First-principles data

La2WO6 (Pmn21), -2.25% biaxial strain in the (001) plane / hybrid DFT (HSE06) / calculated smallest direct gap: 4.372 eV